r2SCAN-L run on Zr6GeSb2 (P-62m), P-62m order with 42% unlike pairs finished: N(E) within ~0.4 eV of EF = 0.605 states/eV per atom
DFT (r2SCAN) run on CoPdZnO4 (Imma) finished: N(E) within ~0.4 eV of EF = 0.341 states/eV per atom
DFT (LDA) run on Pb7SiC4 (P3m1), at 8 gigapascals finished: N(E) within ~0.4 eV of EF = 0.315 states/eV per atom
DFT-PBEsol run on naldrettite (Pd2Sb) finished: N(E) within ~0.4 eV of EF = 0.288 states/eV per atom, polycrystalline shear modulus in the Voigt-Reuss-Hill approximation = 45.27 GPa, E_VRH = 123.4 GPa, Poisson's ratio (Voigt–Reuss–Hill average) = 0.363, polycrystalline longitudinal elastic wave velocity vl = 4.418 km s⁻¹, vt (polycrystal) = 2.046 km s⁻¹
DFT-PBEsol run on Pd4RuFe3Sc8 (I4/mmm), ε_[001] = +0.5%, uniaxial finished: N(E) within ~0.4 eV of EF = 0.473 states/eV per atom, energy difference ΔE with respect to the unstrained lattice = 0.221 meV/atom, uniaxial normal stress (compression negative) = 0.828 GPa
DFT-PBEsol run on CoPt3 (C2/m), spins up-down-up-down finished: N(E) within ~0.4 eV of EF = 1.498 states/eV per atom, largest on-site spin moment = 1.733 Bohr magnetons, energy referenced to the solution from a parallel initial spin alignment = 223.3 meV per Co atom [observed: CoPt3 (L1_2 ordered, Pm-3m): ordered moment = 1.64 μB (for Co, bulk, chemically ordered, polarized neutron scattering)]
optPBE-vdW run on NbHf3N4 (Fmmm) finished: N(E) within ~0.4 eV of EF = 0.309 states/eV per atom
DFT-PBEsol run on TaNb3Ni8 (P3m1), -0.5% biaxial strain in the (10-10) plane finished: N(E) within ~0.4 eV of EF = 1.299 states/eV per atom, energy difference ΔE with respect to the unstrained lattice = 0.849 meV/atom, mean in-plane stress (negative in compression) = -2.057 GPa
DFT-PBEsol run on CoCrMn14 (P4/mmm), at 8 gigapascals finished: N(E) within ~0.4 eV of EF = 1.389 states/eV per atom
DFT (r2SCAN) run on W8NbMo2 (C2/m), at 6 gigapascals finished: N(E) within ~0.4 eV of EF = 0.415 states/eV per atom
vdW-DF-C09 run on LuSe5 (Cmcm) finished: N(E) within ~0.4 eV of EF = 0.497 states/eV per atom
DFT (LDA) run on Ti2PtAl3 (P63/mmc) finished: N(E) within ~0.4 eV of EF = 0.981 states/eV per atom, largest on-site spin moment = 0.000 Bohr magnetons
SCAN+rVV10 run on Y3ZnGa2 (I4/mmm), +3% biaxial strain in the (001) plane finished: N(E) within ~0.4 eV of EF = 0.577 states/eV per atom
hybrid DFT (HSE06) run on CaCu2O3 (Pmmn), +1% biaxial strain in the (001) plane, other dimensions held finished: N(E) within ~0.4 eV of EF = 0.203 states/eV per atom, energy difference ΔE with respect to the unstrained lattice = 1.911 meV/atom, mean in-plane stress (negative in compression) = 2.401 GPa
hybrid DFT (HSE06) run on IrGe4 (P3121), -1.5% biaxial strain in the (0001) plane finished: N(E) within ~0.4 eV of EF = 0.178 states/eV per atom, energy difference ΔE with respect to the unstrained lattice = 6.356 meV/atom, mean in-plane stress (negative in compression) = -3.915 GPa
LDA (VWN) run on Ni6CoSi7 (P4/mmm), on the lattice of Ru6CoSi7 finished: N(E) within ~0.4 eV of EF = 0.485 states/eV per atom